DFT results

According to r²SCAN+rVV10, initially unpassivated 4H-SiC(11-20) with 22.4 nm⁻² adsorbed H (1.07 nm^2 surface supercell) (remark: a rebuilt layer, which a real surface needn't reach; this method missed its lab check on level shifts) has a shift of the vacuum level from the unmodified surface, relative to the potential deep in the slab of -0.78 eV.